DFT results

formula & space group & method & formation enthalpy [eV/atom] \\
\hline
PaNpO4 & R-3m & r2SCAN+U & -3.9 \\
Ti$_2$Rh$_3$Zn & P4/mmm & r²SCAN & -0.8 \\